DFT results

an O vacancy with added H near the interface of amorphous SiO2 on amorphous InGaZnO4, 3.1 Å into the amorphous InGaZnO4 from interface 2
functional: DFT-r2SCAN
remark: one site in one model; shallow levels aren't counted; the passivant doesn't stay bonded at the defect; its depth differs with its charge
lowest-formation-energy charge state with the Fermi level at the valence band edge of amorphous InGaZnO$_4$: 3 e
stable charge state at the CBM of amorphous InGaZnO$_4$: 1 e